* Cl atom elimination from PbOCl upon gas-phase electron capture to leave the PbO⁻ anion: B2GP-PLYP-D3(BJ)//ωB97X-D3(BJ) (remark: not checked against measurements) thermochemical threshold at 0 K 0.90 eV
* the gas-phase dissociative ionization e⁻ + AcOMe → CH3OCO + CH3⁺ + 2 e⁻, parent molecule: methyl acetate: B2GP-PLYP-D3(BJ)//ωB97X-D3(BJ) (remark: this method's mean absolute error is over its lab check's limit) thermochemical threshold at 0 K 13.70 eV
* gas-phase dissociative ionization e⁻ + SnMeBr2 → SnMeBr + Br⁺ + 2 e⁻: r²SCAN-D4//ωB97X-D3(BJ) (remark: not checked against measurements) thermochemical threshold at 0 K 14.04 eV
* the gas-phase dissociative ionization e⁻ + Ru(MeCp)2 → Ru(MeCp) + MeCp⁺ + 2 e⁻: r²SCAN-D4//ωB97X-D3(BJ) (remark: not checked against measurements; a ground state's spin is unsure) thermochemical threshold at 0 K 13.64 eV
* dissociative electron attachment to gas-phase Al(GeH₃)Cl₂ yielding Cl⁻ and Al(GeH₃)Cl: r²SCAN-D4//ωB97X-D3(BJ) (remark: not checked against measurements) thermochemical threshold at 0 K 1.33 eV
* gas-phase ion-pair formation e⁻ + Ta(OEt) → Ta⁺ + OEt⁻ + e⁻: B2GP-PLYP-D3(BJ)//ωB97X-D3(BJ) (remark: not checked against measurements; spin-contaminated; an atom's spin-orbit lowering may be too small) thermochemical threshold at 0 K 10.39 eV
* gas-phase ion-pair formation e⁻ + MeCpH → C5H5⁺ (SMILES [C]1=CC=CC1) + CH3⁻ + e⁻, parent molecule: 1-methylcyclopentadiene: PBE0-D3(BJ)//ωB97X-D3(BJ) (remark: not checked against measurements; a ground state's spin is unsure) thermochemical threshold at 0 K 12.99 eV
* reaction V(NH₂)₂(g) + e⁻ → V(NH₂)⁺(g) + NH₂⁻(g) + e⁻: PBE0-D3(BJ)//ωB97X-D3(BJ) (remark: not checked against measurements) thermochemical threshold at 0 K 9.68 eV